Calculated properties

MgAg$_2$ [Immm], ε = -2.25% along [001], all other strain components zero
functional: DFT-LDA
density of states within about 0.2 eV of the Fermi energy: 0.285 states/eV per atom
mean carrier speed at the Fermi energy: 12.57 10⁵ m/s
ΔE vs. the undeformed cell: 4.508 meV/atom
uniaxial normal stress (compression negative): -3.998 GPa

Fe$_3$Pt$_2$Co$_3$ [P-4m2], +0.5% biaxial strain parallel to (001)
functional: DFT (PBEsol)
density of states within about 0.2 eV of the Fermi energy: 1.002 states/eV per atom
near-E$_F$ spin polarization: -58.77 %
largest local spin magnetic moment μ$_{spin}$: 2.716 μ_B

RuNb$_2$N$_3$ [P-3m1]
functional: r2SCAN meta-GGA
density of states within about 0.2 eV of the Fermi energy: 0.339 states/eV per atom

BiIn$_3$Se$_2$Te$_4$ [Imm2]
functional: DFT (PBEsol)
remark: doubtful
density of states within about 0.2 eV of the Fermi energy: 0.551 states/eV per atom

titanium nitride, uniaxially strained by +1.5% along [001]
functional: r2SCAN meta-GGA
density of states within about 0.2 eV of the Fermi energy: 0.417 states/eV per atom
mean carrier speed at the Fermi energy: 7.159 10⁵ m/s
ΔE vs. the undeformed cell: 3.019 meV/atom
uniaxial normal stress (compression negative): 7.344 GPa

InSbTe$_3$ [R3m]
functional: PBEsol+D3(BJ)
remark: doubtful
density of states within about 0.2 eV of the Fermi energy: 0.166 states/eV per atom

Hf$_3$VCN$_3$ [I4mm]
functional: r2SCAN meta-GGA
remark: doubtful
density of states within about 0.2 eV of the Fermi energy: 0.447 states/eV per atom

SbVSe$_4$ [P-6m2], (11-20) plane strained biaxially by +3%, remaining dimensions unchanged
functional: DFT-LDA
density of states within about 0.2 eV of the Fermi energy: 0.429 states/eV per atom
near-E$_F$ spin polarization: -19.39 %
largest local spin magnetic moment μ$_{spin}$: 1.225 μ_B